Computed values

With r2SCAN+rVV10, we obtain for the cadmium mercury zinc selenide CdHg<sub>3</sub>Zn<sub>4</sub>Se<sub>8</sub> [R3m] (remark: doubtful: it includes the strain energy of another functional's geometry) an energy of mixing from CdZnSe2 and HgZnSe2 in the R3m structure of 0.258 meV/atom.